First-principles data

According to PBEsol, ordered CdInAl₀.₅Ga₀.₅O₄ (R3m, No. 160) (remark: doubtful: the cell and its end members may not have kept one structure) has a formation energy referenced to the R3m phases of CdInAlO₄ and CdInGaO₄ of 1.432 meV atom⁻¹.